{"compound": "tetragonal Co2RuTa", "space_group": "No. 139", "method": "DFT (PBEsol)", "lattice constant a [Å]": 3.692, "lattice constant c [Å]": 7.364, "density [g/cm³]": 13.23, "mean distance to the nearest neighbour [Å]": 2.607}
{"compound": "rhombohedral CoTlF6", "space_group": "No. 148", "method": "DFT-LDA", "remark": "doubtful: the average over energy may be far from the value at the Fermi level itself, and can even change the other way", "density of states within about 0.2 eV of the Fermi level [states/eV per atom]": 0.863}
{"compound": "trigonal VBaNaF6", "space_group": "No. 149", "system": "-0.5% (0001) biaxial strain", "method": "rSCAN", "largest spin moment on one atom [μB]": 1.821}
{"compound": "cubic SnTi3", "space_group": "No. 221", "method": "DFT-LDA", "volume [Å³ per atom]": 16.8}